Computed values

At the r2SCAN level, rhombohedral SnVO2 [R-3m] shows a ΔH_f of -1.9 eV per atom.
At the r2SCAN+U level, Li4Fe3Ti3Sb2O16 [P1] (remark: not an altermagnet) shows a transport spin polarization for the optimal current direction of 0.00 %, a largest altermagnetic band splitting of 0.00 eV and a mean altermagnetic spin-splitting energy ⟨ΔE⟩ of 0.000 eV.
At the r2SCAN level, the (1 1 0) double perovskite Ba2CaMoO6 surface shows an ionization energy of 5.1 eV.
At the HSE06 level, trigonal ScCrTeO6 [P321] (remark: the magnetic order is undecided) shows a maximum local moment m_max of 2.47 μ_B, a saturation magnetisation μ_0M_s of 0.12 T and an energy of the lowest non-ferromagnetic order relative to the ferromagnetic state of -3 meV per magnetic atom.
At the r2SCAN level, tetragonal Cu3SiO4 [I-42m] shows an average volume per atom of 11 Å^3/atom.
According to r2SCAN, orthorhombic BaPt5Ge2 [Immm] has a magnetization M of 0.0 μB/atom.
At the r2SCAN level, orthorhombic Fe3Zn5 [Cmmm] shows a calculated density of 8.01 g/cm³, an energy above the convex hull of competing phases of 18 meV per atom, a cohesion energy of 2.68 eV per atom and a DOS at the Fermi level of 0.33 per eV per atom.
According to spin-polarised G₀W₀@HSE06, alpha-MnO2 has a HSE06+G0W0 offset of the lowest empty d level above the conduction band minimum of 0.00 eV.
At the r2SCAN+DMFT at 600 K with a fixed double counting, paramagnetic level, tetragonal Zr3Ni4Sb4 [I-42m] shows a largest unscreened (instantaneous) local moment along one axis within DMFT of 0.97 μ_B and a DMFT long-time local moment along one axis in the paramagnetic state, maximum over sites of 0.03 μ_B.
At the derived from r2SCAN and from the RPA on formation and cohesion (on r2SCAN's orbitals) level, orthorhombic Hf4O [Cmce] shows a RPA–DFT formation energy discrepancy of 0.037 eV per atom.
According to r2SCAN, A15 Nb3Sn [Pm-3n] (remark: the magnetic order is undecided) has a magnetization M of 0.1 μB/atom.
At the r2SCAN level, orthorhombic IrCu3 [Pnma] shows a ΔH_f of 0.0 eV per atom.